First-principles data

## tetragonal strontium molybdate(VI)
r2SCAN+U results
computed smallest direct gap: 4.20 eV

## Ba2 N1 O4 Sr1 V1 in P2₁/c
HSE06 results
computed smallest direct gap: 3.98 eV

## Cs2Ge2SiO7 in Cc
HSE06 results
computed smallest direct gap: 4.91 eV

## Sn3GeO8 in C2/c
HSE06 results
computed smallest direct gap: 3.23 eV
computed band gap with SOC: 3.23 eV

## CsAgHfTe3 in P21/m
HSE06 results
computed smallest direct gap: 0.83 eV

## Sr4Th3Sn2As8 in R-3m
HSE06 results
computed smallest direct gap: 0.68 eV

## Mg2MnO4 in P4122
HSE06 results
computed smallest direct gap: 4.29 eV

## Zn2GeSe4 in I-4
HSE06 results
computed smallest direct gap: 2.05 eV
computed band gap with SOC: 1.91 eV

## Be1 Se2 Zn1 in Pmc2₁
HSEsol results
computed smallest direct gap: 3.29 eV
computed band gap with SOC: 3.22 eV
calculated density: 4.96 g/cm3
signed distance to the hull of all other phases (positive above): 30 meV atom⁻¹

## TlVO3 in Pma2
r2SCAN results
computed smallest direct gap: 2.96 eV

## La3 N2 O14 Y3 in P-1
HSE06 results
computed smallest direct gap: 3.48 eV

## Ge1 La6 Te7 in R3
HSE06 results
computed smallest direct gap: 0.87 eV

## NaB5C in P4mm
HSE06 results
computed smallest direct gap: 2.11 eV

## ilmenite-type zinc metasilicate
HSE06 results
computed smallest direct gap: 6.18 eV

## Ac1 Cl1 S1 in Pnma
HSE06 results
computed smallest direct gap: 4.27 eV
computed band gap with SOC: 4.09 eV

## Al1 Ba2 O5 Y1 in P2₁/m
HSE06 results
computed smallest direct gap: 5.11 eV